First-principles data

[PBE] WReO6 [P4/mmm], at 12 GPa: density of states within about 0.2 eV of the Fermi level = 0.157 states/eV per atom
[PET-OMat-S (machine-learned potential)] CoNiCu [I4mm, tetragonal], +0.5% uniaxial strain parallel to [110]: energy relative to the unstrained cell = 0.112 meV/atom, uniaxial stress, positive in tension = 0.634 GPa